CaRuSn (P4/nmm) / GGA-PBEsol / energy of formation -0.40 eV per atom
PbCd₃SeS₃ (Cm, no. 8) / GGA-PBEsol / energy of formation -0.53 eV per atom
CaLa₂Zn (P4mm, no. 99) / GGA-PBEsol / energy of formation -0.10 eV per atom
Cd₂Hg₂SSe₃ (P3m1, no. 156) / r²SCAN / energy of formation -0.50 eV per atom
CaMnNiP₂ (I4̄m2, no. 119) / DFT-LDA / energy of formation -0.94 eV per atom
beta′-Mg₉Si₅ / TM / energy of formation -0.14 eV per atom
Ir₂Co₂PbGeO₁₂ (P31m, no. 157) / MS1 (remark: doubtful: it includes the strain energy of another functional's geometry) / energy of formation -0.97 eV per atom
Zr₂Ru₃NiSi₂Ge (Amm2, no. 38) / MS1 / energy of formation -0.59 eV per atom
Fe₂Co₃Ni₂ (R3m, no. 160) / r2SCAN+rVV10 (remark: doubtful: it includes the strain energy of another functional's geometry) / energy of formation 0.01 eV per atom
TiNb₂C (P6₃/mmc, no. 194) / SevenNet-0 (machine-learned potential) / energy of formation -0.40 eV per atom
TaPtGe (Pnma) / optPBE-vdW (remark: doubtful: it includes the strain energy of another functional's geometry) / energy of formation -0.34 eV per atom
Y₂BiCu₃O₆ (C2/m, no. 12) / HSE / energy of formation -2.02 eV per atom
Mg₂GeO₄ (P3̄m1, no. 164) / GGA-PBEsol / energy of formation -2.34 eV per atom
alpha-Fe₂O₃ / r²SCAN / energy of formation -1.53 eV per atom [expt.: formation enthalpy = -824.2 kJ/mol, or -1.708 eV/atom (haematite, 298.15 K)]
BZrN₂Cl (I4̄m2, no. 119) / DFT-LDA (remark: doubtful: it includes the strain energy of another functional's geometry) / energy of formation -1.40 eV per atom
CuZnP2O7 (C2/c) / GGA-PBEsol / energy of formation -1.85 eV per atom
ordered AlP₀.₅Sb₀.₅ (Pmc2₁, no. 26) / SCAN+rVV10 (remark: doubtful: it includes the strain energy of another functional's geometry) / energy of formation -0.40 eV per atom
BaIrPtS6 (P312) / optB86b-vdW (remark: doubtful: it includes the strain energy of another functional's geometry) / energy of formation -0.62 eV per atom
Ca₃Cu₇Zn₂ (R3̄m, no. 166) / MACE-MPA-0 (machine-learned potential) / energy of formation -0.16 eV per atom
ZrTi₃Co₄Ge₄ (Cm, no. 8) / HSE / energy of formation -0.42 eV per atom
Ag₅SF₄ (I4/m, no. 87) / r²SCAN (remark: doubtful: it includes the strain energy of another functional's geometry) / energy of formation -0.99 eV per atom
RhCu4Ag4 (I4/mmm) / HSE / energy of formation 0.12 eV per atom
Ru₉Ir₇ (P3m1, no. 156) / BEEF-vdW (remark: doubtful: it includes the strain energy of another functional's geometry) / energy of formation 0.00 eV per atom
CsAsF4 (C2) / WC / energy of formation -2.46 eV per atom